DFT results

When La4AsN2 in Cmcm, orthorhombic is calculated with DFT-r2SCAN, the magnetic moment is 0.06 μB/atom. When SrZnV(PO4)2 in P-1, triclinic is calculated with r²SCAN+U, the magnetic moment is 0.00 μB/atom. We ran r²SCAN+U on NaNp2F8 in C2/m, monoclinic and found that its magnetic moment is 0.64 μB/atom. We ran r²SCAN+U on FeSe3O9 in Cc and found that its magnetic moment is 0.00 μB/atom. When NaMnF3 in Pnma is calculated with r²SCAN+U, the magnetic moment is 0.00 μB/atom. We ran DFT-r2SCAN on La3FeSn3 in C2/m, monoclinic and found that its magnetic moment is 0.00 μB/atom. We ran r²SCAN+U on LiNpSn2Cl8 in P-1 and found that its magnetic moment is 0.33 μB/atom. We ran r²SCAN+U+rVV10 on Ca2MnO3Cl in P4/nmm and found that its magnetic moment is 0.00 μB/atom. When TlMnSnCl5 in C2/c, monoclinic is calculated with r²SCAN+U+rVV10, the magnetic moment is 0.00 μB/atom. We ran DFT-r2SCAN on K2Cr2US6 in C2/m, monoclinic and found that its magnetic moment is 0.73 μB/atom. We ran r²SCAN+rVV10 on KMgNpCl6 in P-31c, trigonal and found that its magnetic moment is 0.44 μB/atom. When Li2Ag3OsO6 in C2/m, monoclinic is calculated with DFT-r2SCAN, the magnetic moment is 0.00 μB/atom. We ran DFT-r2SCAN on Th2Rh6B in Fm-3m, cubic and found that its magnetic moment is 0.11 μB/atom. We ran DFT-r2SCAN on CrNi3P4 in Pm, monoclinic and found that its magnetic moment is 0.00 μB/atom. We ran DFT-r2SCAN on GaTi3VSe8 in R3m and found that its magnetic moment is 0.15 μB/atom. We ran DFT-r2SCAN on NbCoGe in Pnma, orthorhombic and found that its magnetic moment is 0.00 μB/atom. We ran DFT-r2SCAN on SrCoNiGe2 in I-4m2, tetragonal and found that its magnetic moment is 0.00 μB/atom. When NiSbS in Pmn2_1, orthorhombic is calculated with DFT-r2SCAN, the magnetic moment is 0.16 μB/atom. When Zr3Co8Ir in R3m is calculated with DFT-r2SCAN, the magnetic moment is 0.91 μB/atom. We ran r²SCAN+U on CeO in Fm-3m, cubic and found that its magnetic moment is 0.00 μB/atom. When Li4MnSi2S7 in Cc, monoclinic is calculated with DFT-r2SCAN, the magnetic moment is 0.00 μB/atom. When Ac3NpP2N8 in P-3m1, trigonal is calculated with DFT-r2SCAN, the magnetic moment is 0.00 μB/atom. We ran DFT-r2SCAN on Cu2InO4 in I41/a and found that its magnetic moment is 0.00 μB/atom. We ran r²SCAN+U+rVV10 on Na2MnAuBr6 in P1, triclinic and found that its magnetic moment is 0.40 μB/atom. When NaAgPuI6 in P312, trigonal is calculated with r²SCAN+U, the magnetic moment is 0.00 μB/atom. We ran DFT-r2SCAN on YTaFe in P4/nmm, tetragonal and found that its magnetic moment is 0.00 μB/atom. We ran r²SCAN+rVV10 on Nb3Se4S2 in P3m1, trigonal and found that its magnetic moment is 0.28 μB/atom. When Co8Rh in I4/mmm, tetragonal is calculated with DFT-r2SCAN, the magnetic moment is 1.77 μB/atom. We ran r²SCAN+U+rVV10 on CsTl2MnBr6 in P21/c and found that its magnetic moment is 0.40 μB/atom. We ran r²SCAN+rVV10 on Cs2Sc2PaSe6 in C2/m, monoclinic and found that its magnetic moment is 0.09 μB/atom. We ran DFT-r2SCAN on MoCo2Ge3 in Pmc2_1, orthorhombic and found that its magnetic moment is 0.00 μB/atom. We ran DFT-r2SCAN on Ti4Ni3Ru in P4/mmm, tetragonal and found that its magnetic moment is 0.00 μB/atom.